Task: estimate the HSE06 (partly with r2SCAN force constants) + T-matrix and Boltzmann transport result for Mg substituting for Sn in tetragonal rutile tin dioxide (charge -1, 1 unpaired electron, no free-carrier scattering, 1e20 defects/cm³, averaged over directions) (remark: the same calculation in r2SCAN missed its lab check on dopants that give free carriers; the defect's scattering is probably a little low; leaves out scattering by the defect's spin or reorientation; the change in the bonds probably reaches beyond the atoms calculated).
Answer: κph at 300 K for a 20 nm phonon-boundary scattering length 9.97 W m-1 K-1, κph at 300 K for a 100 nm phonon-boundary scattering length 17.1 W m-1 K-1 and κph at 300 K for a 1000 nm phonon-boundary scattering length 25.7 W m-1 K-1

Task: estimate the r2SCAN + T-matrix and Boltzmann transport result for Ni on Si's site in 4H-SiC (space group P63mc) (4H polytype, hexagonal (h) Si site, charge -2, 2 unpaired electrons, no free-carrier scattering, 1e20 defects/cm³, averaged over directions) (remark: this method missed its lab check on dopants that give free carriers; leaves out scattering by the defect's spin or reorientation).
Answer: phonon thermal conductivity at 300 K with the defect's mass mismatch but unchanged force constants 271 W m-1 K-1

Task: estimate the HSE06 (partly with r2SCAN force constants) + T-matrix and Boltzmann transport result for Ni substituting for Ga in beta-gallium oxide (octahedral Ga site, charge +1, no free-carrier scattering, 1e20 defects/cm³, averaged over directions) (remark: the same calculation in r2SCAN missed its lab check on dopants that give free carriers; the defect's scattering is probably a little low; the change in the bonds probably reaches beyond the atoms calculated).
Answer: κph at 300 K for a 20 nm phonon-boundary scattering length 5.31 W m-1 K-1, κph at 300 K for a 100 nm phonon-boundary scattering length 8.46 W m-1 K-1 and κph at 300 K for a 1000 nm phonon-boundary scattering length 12.7 W m-1 K-1

Q: What does r2SCAN + T-matrix and Boltzmann transport give for interstitial As in zinc-blende BP (space group F-43m) (charge +1, no free-carrier scattering) (remark: this method missed its lab check on dopants that give free carriers)?
A: The κph (T = 300 K, n_def = 1 × 10¹⁷ cm⁻³) is 465 W m-1 K-1, the phononic thermal conductivity at 300 K with 1 × 10¹⁸ defects per cubic centimeter is 417 W m-1 K-1, the κL at 300 K with 1 × 10¹⁹ defects/cm³ is 274 W m-1 K-1 and the phonon thermal conductivity at 300 K and a defect density of 1 × 10²⁰ cm⁻³ is 111 W m-1 K-1.

Task: estimate the r2SCAN + T-matrix and Boltzmann transport result for a B interstitial defect in indium gallium zinc oxide (space group R3m) (ordered model, charge +3, no free-carrier scattering, 1e20 defects/cm³, averaged over directions) (remark: this method missed its lab check on dopants that give free carriers; the defect's scattering is probably a little low; the real, disordered material conducts heat much less well).
Answer: lattice thermal conductivity κL at 300 K with the defect modeled as a massless force-constant perturbation 14.3 W m-1 K-1

Task: estimate the r2SCAN + T-matrix and Boltzmann transport result for a P interstitial defect in aluminum arsenide (charge -1, no free-carrier scattering, 1e20 defects/cm³) (remark: this method missed its lab check on dopants that give free carriers; the defect's scattering is probably a little low).
Answer: κph at 300 K for a 20 nm phonon-boundary scattering length 6.40 W m-1 K-1, κph at 300 K for a 100 nm phonon-boundary scattering length 12.4 W m-1 K-1 and κph at 300 K for a 1000 nm phonon-boundary scattering length 20.5 W m-1 K-1

Task: estimate the HSE06 (partly with r2SCAN force constants) + T-matrix and Boltzmann transport result for Mo substituting for In in bixbyite indium oxide (C2-symmetric In site, charge +2, 1 unpaired electron, no free-carrier scattering, 1e20 defects/cm³) (remark: the same calculation in r2SCAN missed its lab check on dopants that give free carriers; leaves out scattering by the defect's spin or reorientation).
Answer: phonon thermal conductivity at 300 K with the defect's mass mismatch but unchanged force constants 12.7 W m-1 K-1

Task: estimate the r2SCAN + T-matrix and Boltzmann transport result for a Cu interstitial defect in carbon (space group Fd-3m) (charge -2, 1 unpaired electron, no free-carrier scattering, 1e20 defects/cm³) (remark: this method missed its lab check on dopants that give free carriers; leaves out scattering by the defect's spin or reorientation).
Answer: lattice thermal conductivity κL at 300 K with the defect modeled as a massless force-constant perturbation 521 W m-1 K-1

Q: What does r2SCAN + T-matrix and Boltzmann transport give for Rh substituting for Si in zinc-blende GeSi (ordered model, neutral, 1 unpaired electron) (remark: this method missed its lab check; leaves out scattering by the defect's spin or reorientation; rough, as its electronic state depends on the k-points; the real, disordered material conducts heat much less well)?
A: The κph (T = 300 K, n_def = 1 × 10¹⁷ cm⁻³) is 125 W m-1 K-1, the phononic thermal conductivity at 300 K with 1 × 10¹⁸ defects per cubic centimeter is 109 W m-1 K-1, the κL at 300 K with 1 × 10¹⁹ defects/cm³ is 68.9 W m-1 K-1 and the phonon thermal conductivity at 300 K and a defect density of 1 × 10²⁰ cm⁻³ is 27.6 W m-1 K-1.

Q: What does HSE06 (partly with r2SCAN force constants) + T-matrix and Boltzmann transport give for a vacant Se lattice site in zinc selenide (charge +2, no free-carrier scattering) (remark: the same calculation in r2SCAN missed its lab check on dopants that give free carriers; the defect's scattering is probably a little low; a lower structure may have been missed; this charge state may not be the stable one)?
A: The κph (T = 300 K, n_def = 1 × 10¹⁷ cm⁻³) is 17.5 W m-1 K-1, the phononic thermal conductivity at 300 K with 1 × 10¹⁸ defects per cubic centimeter is 17.3 W m-1 K-1, the κL at 300 K with 1 × 10¹⁹ defects/cm³ is 15.4 W m-1 K-1, the phonon thermal conductivity at 300 K and a defect density of 1 × 10²⁰ cm⁻³ is 9.01 W m-1 K-1 and the kL (300 K, defect conc. 1e21 cm⁻³) is 3.47 W m-1 K-1.

Task: estimate the PBEsol (partly with r2SCAN force constants) + T-matrix and Boltzmann transport result for a vacancy on Te's site in ZnTe (space group F-43m) (charge +2, no free-carrier scattering, 1e20 defects/cm³) (remark: the same calculation in r2SCAN missed its lab check on dopants that give free carriers; the defect's scattering is probably a little low; a lower structure may have been missed; this charge state may not be the stable one).
Answer: κph at 300 K for a 20 nm phonon-boundary scattering length 1.92 W m-1 K-1, κph at 300 K for a 100 nm phonon-boundary scattering length 3.15 W m-1 K-1 and κph at 300 K for a 1000 nm phonon-boundary scattering length 4.89 W m-1 K-1

Q: What does HSE06 (partly with r2SCAN force constants) + T-matrix and Boltzmann transport give for Pt substituting for Zn in zinc oxide (charge -1, 1 unpaired electron, Pt relaxed off the site, no free-carrier scattering, 1e20 defects/cm³, averaged over directions) (remark: the same calculation in r2SCAN missed its lab check on dopants that give free carriers; the defect's scattering is probably a little low; leaves out scattering by the defect's spin or reorientation)?
A: The κph at 300 K for a 20 nm phonon-boundary scattering length is 8.18 W m-1 K-1, the κph at 300 K for a 100 nm phonon-boundary scattering length is 12.8 W m-1 K-1 and the κph at 300 K for a 1000 nm phonon-boundary scattering length is 17.2 W m-1 K-1.

Task: estimate the HSE06 (partly with r2SCAN force constants) + T-matrix and Boltzmann transport result for As substituting for N in beta-silicon nitride (6h N site, charge -2, As relaxed off the site, no free-carrier scattering, averaged over directions) (remark: the same calculation in r2SCAN missed its lab check on dopants that give free carriers; the defect's scattering is probably a little low; may not be converged in the phonon mesh; rough, as it's largely extrapolated to long waves; this method makes the pure crystal's conductivity far too high).
Answer: kL (300 K, defect conc. 1e21 cm⁻³) 23.5 W m-1 K-1

Q: What does HSE06 (partly with r2SCAN force constants) + T-matrix and Boltzmann transport give for a Pd interstitial defect in silicon (neutral, 1e20 defects/cm³) (remark: the same calculation in r2SCAN missed its lab check; rough, as an atom is too loosely held to be harmonic)?
A: The κph at 300 K for a 20 nm phonon-boundary scattering length is 14.1 W m-1 K-1, the κph at 300 K for a 100 nm phonon-boundary scattering length is 28.8 W m-1 K-1 and the κph at 300 K for a 1000 nm phonon-boundary scattering length is 45.5 W m-1 K-1.